Computed values

hybrid DFT (HSE06) gives Na2AcYTeS3 (#6) (remark: doubtful: it includes the strain energy of another functional's geometry) an energy of mixing from Na2AcYS4 and Na2AcYTe4 in the P2/m structure of 9.508 meV/atom.